Simulation summary

Crystal	Symmetry	System	Functional	Remark	Result
monoclinic Lu2C2N4O	#15	-	MACE-MPA-0 (machine-learned potential)	without LO-TO splitting	highest zone-center phonon 2046 cm⁻¹
Co3Ni	P63/mmc	-1.6% uniaxial strain along [1-100]	MEAM (force field)	-	volume 11.0 Å³ per atom
monoclinic ordered Ga0.4Sc0.6N	#12	-	r2SCAN0	-	calculated smallest direct gap 3.778 eV
cubic Co2ZrEr	#225	-	PBEsol	-	calculated band gap 0.00 eV
monoclinic Yb4SiSe3	#13	-	PET-OMat-S (machine-learned potential)	-	formation energy -1.51 eV per atom
In2BiAs	P-4m2	-	r2SCAN	-	elastic constant C44 25.51 GPa; Poisson's ratio (Hill average) 0.304; longitudinal speed of sound in a polycrystal 3.360 km/s; transverse speed of sound in a polycrystal 1.783 km/s; elastic Debye temperature 184.4 K
trigonal NaKPH	#156	-	PET-OMat-S (machine-learned potential)	-	lowest optical phonon at the zone centre (negative if imaginary) 72.62 cm⁻¹
C7H3F2Bi	P21/m	-	r2SCAN+D3(BJ)	-	density 3.198 g/cm³; mean distance to the nearest neighbour 1.298 Å; lattice constant b 7.535 Å; β of the conventional cell 93.99 °; mean distance from the Bi site to its first shell of neighbours 2.159 Å
hexagonal HgAuLa2Si2	#187	-	PBEsol	-	density of states within about 0.2 eV of the Fermi level 0.802 states/eV per atom
Nb3Zr3VBi2	P-62m	-	SOGGA	-	volume 20.1 Å³ per atom
monoclinic PtSn2Se6	#12	+2% biaxial strain in the (001) plane, other dimensions held	LDA	-	calculated smallest direct gap 0.879 eV
Fe4Co4PtNi	Amm2	-	PBEsol	-	magnetic moment 1.73 μB per atom
orthorhombic InCaBr3	#62	-	PBEsol	-	formation energy -1.60 eV per atom
hexagonal BiPd2Te	#187	-	HSE06	-	volume 21.9 Å³ per atom
rhombohedral WNb2ZrC4	#160	-	r2SCAN+rVV10	-	volume 11.3 Å³ per atom
cubic PtCr3	#221	-	PBEsol+DMFT	-	largest lasting moment of a d shell in the paramagnet 0.519 μB; largest instantaneous moment of a d shell 2.131 μB; mass enhancement of the quasiparticles 1.523